DFT results

r2SCAN meta-GGA predicts that Li8Hg3 (R-3m) has a N(EF) with SOC of 0.37 per eV per atom. r2SCAN meta-GGA gives cubic V₆WGe (Pm-3) a N(EF) with SOC of 0.71 per eV per atom.